DFT results

crystal	symmetry	theory	average As-site bond length (5 nearest neighbors) [Å]
monoclinic MgAsSe2Br	C2/m	r2SCAN	2.733